Calculations on Ti4RuCu3 (No. 25) with r²SCAN yield a volume per atom of 14.4 Å³ per atom.
Calculations on V5S6 (P-31c) with GGA-PBEsol yield a ρ_calc of 4.891 g/cm3, a mean nearest-neighbor separation of 2.330 Å, a lattice parameter a of 5.419 Å, a c-axis length of 11.94 Å and an average V-site bond length (6 nearest neighbors) of 2.355 Å.
With MACE-MPA-0 (machine-learned potential), we obtain for hexagonal PdTe a shear modulus (VRH average) of 15.78 GPa, an isotropic Young's modulus in the Voigt–Reuss–Hill (VRH) scheme of 44.68 GPa, a c11 of 114.2 GPa, a c12 of 85.69 GPa, a c13 of 71.33 GPa and a c33 of 108.3 GPa.
With r²SCAN, we obtain for L12 Pd3Sn (Pm-3m) (-1% biaxial strain in the (001) plane) a ρ_calc of 11.45 g/cm3, a mean nearest-neighbor separation of 2.801 Å, a minimum first-shell distance around Sn of 2.801 Å, a maximum first-shell bond length around tin of 2.832 Å and a relative change in the (001) interplanar spacing of 1.157 %.
Calculations on ZrMn2Zn3 (P4/mmm) with r²SCAN (remark: not the ground state) yield an electronic DOS in a window of about ±0.2 eV centered on the Fermi energy of 0.505 states/eV per atom, a spin polarization P close to the Fermi level of -14.17 % and a maximum local spin moment of 3.786 μ_B.
Calculations on C2I4O2Pt2 (No. 15) (+0.8% biaxial strain in the (010) plane) with r²SCAN+D3(BJ) yield an energy relative to the unstrained structure of 0.141 meV per atom and an avg. in-plane stress (+ = tension) of 0.095 GPa.
With PET-OMat-S (machine-learned potential), we obtain for Fe2CoGe (No. 216) (+1% uniaxial strain along [001]) a volume per atom of 11.7 Å³ per atom.
Calculations on ZnRhTe (F-43m) (+1.2% biaxial strain in the (110) plane) with r²SCAN yield a volume per atom of 19.3 Å³ per atom.